formula & space group & system & method & remark & result \\
\hline
RbBrCl2 & P63/mmc & Se substituting for Br, 1 in 8 & HSE06 & doubtful & theoretical widest gap near the Fermi level 1.575 eV \\
Ba1 K2 Mn1 O8 V2 & P-3m1 & - & HISS & - & theoretical widest gap near the Fermi level 4.655 eV; theoretical gap between filled and empty levels 4.655 eV; largest spin moment on one atom 4.433 μB \\
Cs1 I4 In2 K1 & P2/m & neutral I vacancy defect (next to 1 Cs, 3 In and 2 K), 32 atoms per supercell & HSE06 & - & theoretical widest gap near the Fermi level 1.661 eV; theoretical gap between filled and empty levels 0.970 eV; net spin moment of the cell 1 μB; largest spin moment on one atom 0.160 μB \\
scheelite-type BaWO4 & - & - & HSE06 & - & theoretical widest gap near the Fermi level 6.416 eV; theoretical gap between filled and empty levels 6.416 eV \\
B2 Ga1 Lu1 O6 & R-3 & N at the O position, N doping level: 16.7% & r²SCAN & doubtful & theoretical widest gap near the Fermi level 3.007 eV \\
monoclinic CaGe2O5 & - & - & HSE12s & - & theoretical widest gap near the Fermi level 5.066 eV; theoretical gap between filled and empty levels 5.066 eV \\
CsMnTe2 & P-1 & neutral Li interstitial, 32-atom cell & HSE06 & - & theoretical widest gap near the Fermi level 0.812 eV; theoretical gap between filled and empty levels 0.000 eV \\
Pt4 Sb4 Zr3 & I-42m & - & r2SCAN+D3(BJ) & - & theoretical widest gap near the Fermi level 1.260 eV; theoretical gap between filled and empty levels 1.260 eV \\